compound; symmetry; theory; result
C18H15FN2O2; P-1; r2SCAN+rVV10 shifted to the HSE06 gap; "refractive index at 589 nm (at 27° from a) 1.66; refractive index at 589 nm (at 9° from b) 1.79; refractive index at 589 nm (at 21° from c) 2.03"
CrPm6S14Si2; P1; r2SCAN; "hole mass (at 13° from [1−1−1]) 5.3 m_e; hole mass (at 20° from [111]) 17 m_e; hole mass (at 8° from [01−1]) 28 m_e"